Calculated properties

Formula  System  Theory  Remark  Shortest Ge-Ge bond distance [Å]  Maximum Ge–Ge bond length [Å]  Bond length between surface Ge and adsorbate Sn [Å]
clean Ge(100)-p(2×2) with buckled dimers  surface Ge atom (bonded to 3 Ge, and to Sn of the adsorbate; 0.8 Å below the adsorbate-free surface's top heavy atom) beside the adsorbed product of the step Sn(NMe2)4 → Sn(NMe2)3* + NMe2*, coverage 0.78 per nm²  r²SCAN+rVV10  the product may have lower forms  2.42  2.51  2.66